Computed values

Task: estimate the HSE06 hybrid DFT result for a silicon atom occupying a tin lattice site in IrSn in P-3m1 (site fraction 1/18).
Answer: ΔE_sub -0.93 eV

Task: estimate the vdW-DF-C09 result for a selenium atom occupying a gallium lattice site in InGaZnO4 (indium gallium zinc oxide) in R3m (site fraction 1/4) (remark: doubtful: it includes the strain energy of another functional's geometry).
Answer: ΔE_sub 5.78 eV

Q: What does MACE-MPA-0 (machine-learned potential) give for a copper atom occupying a tantalum lattice site in 1T-tantalum disulphide (site fraction 1/9) (remark: doubtful: it includes the strain energy of another functional's geometry)?
A: The ΔE_sub is 2.93 eV.

Q: What does vdW-DF-cx give for a lead atom occupying a cobalt lattice site in CoTa2 in I4/mcm (site fraction 1/8) (remark: doubtful: it includes the strain energy of another functional's geometry)?
A: The ΔE_sub is 3.54 eV.

Q: What does r2SCAN meta-GGA give for In substituting for Sn in Zr3Sn in Pm-3m (1 in 8)?
A: The ΔE_sub is 0.41 eV.

Q: What does r2SCAN+rVV10 give for an iron atom occupying a rhodium lattice site in PtRhScSn in I-4m2 (site fraction 1/8)?
A: The ΔE_sub is 2.01 eV.

Task: estimate the DFT (PBEsol) result for a vanadium atom occupying a titanium lattice site (14-fold site) in Mn4NbTi3 in Pmmm (site fraction 1/12).
Answer: ΔE_sub -0.01 eV

Task: estimate the r2SCAN+D3(BJ)-ATM result for a mercury atom occupying a zinc lattice site in ilmenite-type zinc metatitanate in R-3 (site fraction 1/8).
Answer: ΔE_sub 3.26 eV